Computed values

Compound  System  Functional  Remark  Initial-state Ga 2p core-level shift ΔE_B with respect to the perfect crystal for the atom at 3.0 Å from the defect centre [eV]  Initial-state Ga 2p core-level shift ΔE_B with respect to the perfect crystal for the atom at 3.2 Å from the defect centre [eV]  Initial-state Ga 2p core-level binding-energy shift relative to the perfect crystal (single atom 3.3 Å from the defect center, lower value of the 2 inequivalent sites at that distance) [eV]  Average initial-state Ga 2p core-level shift (CLS, binding-energy scale) from pristine bulk for 2 atoms in the shell 3.3 Å from the defect center, higher in value of the shell's 2 environments [eV]  Initial-state Ga 2p core-level binding-energy shift relative to the perfect crystal, averaged over 2 atoms 3.5 Å from the defect center [eV]
wurtzite GaN  magnesium–fluorine defect pair (Mg_Ga–Fᵢ), in the q = 0 charge state  r²SCAN  such values missed their lab check, which had only other elements  -0.17  0.31  -0.13  0.27  -0.05